Computed values

SbXe2F9 [Cc, #9] by r2SCAN+rVV10 -> me* (18° from c*) 1.2 m_0, effective electron mass in the b direction 2.3 m_0, me* (18° from [100]) 5.6 m_0
C18H16 [P21/c] by r2SCAN+rVV10 -> me* (2° from c*) 3.1 m_0, effective electron mass in the b direction 5.8 m_0, me* (2° from [100]) 22 m_0
FrLiMgTe2 [I-4m2, #119] by r2SCAN+rVV10 -> in-plane (ab) electron effective mass 0.37 m_0, me*[001] 0.43 m_0
TiBr3 [P-1, #2] by r2SCAN+U+rVV10 -> me* (10° from [100]) 3.1 m_0, me* at 24° from [01−1] 3.9 m_0, me* (18° from c*) 8.4 m_0
FrTl4Cl5 [Immm, #71] by r2SCAN+rVV10 -> effective electron mass in the b direction 0.45 m_0, me*[100] 0.47 m_0, me*[001] 0.61 m_0
C22H44N2O4 [P-1, #2] by r2SCAN+rVV10 -> effective electron mass in the b direction 1.5 m_0, electron effective mass m* along a direction tilted 3° from the reciprocal axis a* 5.0 m_0
BaHgGeS4 [Ama2, #40] by r2SCAN+rVV10 -> me*[001] 0.49 m_0, me*[100] 0.57 m_0, effective electron mass in the b direction 0.70 m_0
C13H17Cl2NO [P2_1, #4] by r2SCAN+rVV10 -> effective electron mass in the b direction 6.8 m_0, me* at 2° from [10−1] 13 m_0, me* at 16° from [101] 49 m_0
CsNdZnTe3 [Cmcm, #63] by r2SCAN+rVV10 -> me*[100] 0.24 m_0, me*[001] 1.2 m_0, effective electron mass in the b direction 2.9 m_0
CsRbBiF6 [P-31c, #163] by r2SCAN -> in-plane (ab) electron effective mass 2.7 m_0, me*[001] 3.0 m_0
Ba(AsF6)2 [P1, #1] by r2SCAN+rVV10 -> me* (14° from [100]) 0.95 m_0, me* at 32° from the (010) plane normal 0.97 m_0, me* (40° from c*) 1.0 m_0
CaCuAsO4 [Imma, #74] by r2SCAN -> me*[001] 0.51 m_0, me*[100] 0.79 m_0, effective electron mass in the b direction 1.3 m_0
Ca5As3F [I4/mcm, #140] by r2SCAN -> in-plane (ab) electron effective mass 0.61 m_0, me*[001] 0.75 m_0
C30H16CuN6O2 [P-1, #2] by r2SCAN+rVV10 -> me*[100] 0.68 m_0, me* (8° from c*) 4.2 m_0, me* at 15° from the (010) plane normal 43 m_0
ordered Cs0.5K0.5TlF2 [P2/m, #10] by r2SCAN -> effective electron mass in the b direction 0.39 m_0, me* (16° from [100]) 0.65 m_0, me* (16° from c*) 1.5 m_0
RbMgTiBr6 [C2/c, #15] by r2SCAN+U+rVV10 -> electron effective mass m* along a direction tilted 2° from the reciprocal axis a* 4.8 m_0, electron effective mass me* at 2° from c 46 m_0
Ba2AlMoO6 [I4/mmm, #139] by r2SCAN+U -> in-plane (ab) electron effective mass 1.7 m_0, me*[001] 0.93 m_0
LiAc4AuO8 [Cmmm, #65] by r2SCAN -> me*[100] 0.80 m_0, me*[001] 0.80 m_0
Mg14CrVO16 [Pmmm, #47] by r2SCAN+U -> me*[100] 1.5 m_0, effective electron mass in the b direction 14 m_0, me*[001] 18 m_0
Mg4NiO5 [C2/m, #12] by r2SCAN+U -> effective electron mass in the b direction 2.9 m_0, me* (15° from c*) 9.5 m_0, me* (15° from [100]) 13 m_0
CsRbZnSn [P21/m] by r2SCAN -> me* (6° from [100]) 0.69 m_0, effective electron mass in the b direction 0.92 m_0, me* (6° from c*) 2.1 m_0
RbPuBr6 [C2/m, #12] by r2SCAN+rVV10 -> me*[100] 2.4 m_0, effective electron mass in the b direction 4.7 m_0
BaSe2 [C2/c, #15] by r2SCAN+rVV10 -> me*[100] 0.13 m_0, effective electron mass in the b direction 0.46 m_0, conduction-band effective mass normal to the (001) plane 5.4 m_0
SrSnOTe [Pnma] by r2SCAN+rVV10 -> effective electron mass in the b direction 0.36 m_0, me*[100] 0.45 m_0, me*[001] 3.7 m_0
TlAgS [Pnma, #62] by r2SCAN -> effective electron mass in the b direction 0.20 m_0, me*[001] 0.44 m_0, me*[100] 1.0 m_0
K2(H6TeO6)(SeO4) [C2/c, #15] by r2SCAN -> electron effective mass me* at 3° from c 0.67 m_0, electron effective mass m* along a direction tilted 3° from the reciprocal axis a* 0.72 m_0, effective electron mass in the b direction 0.75 m_0
LiCuCoF6 [P4_2nm, #102] by r2SCAN+U -> in-plane (ab) electron effective mass 6.2 m_0
BiTa(P2O7)2 [P2_1/c, #14] by r2SCAN -> me*[001] 0.84 m_0, effective electron mass in the b direction 0.85 m_0
InAlO3 [P63/mmc] by r2SCAN -> in-plane (ab) electron effective mass 0.30 m_0, me*[001] 0.31 m_0
YCr3(BO3)4 [R32] by r2SCAN+U -> in-plane (ab) electron effective mass 3.9 m_0, me*[001] 5.2 m_0
C4H4O2 [P21] by r2SCAN+rVV10 -> me* (17° from [100]) 1.3 m_0, effective electron mass in the b direction 2.1 m_0, me* (17° from c*) 3.6 m_0
K2Mn3Cl8 [R-3m, #166] by r2SCAN+U+rVV10 -> in-plane (ab) electron effective mass 1.9 m_0, me*[001] 37 m_0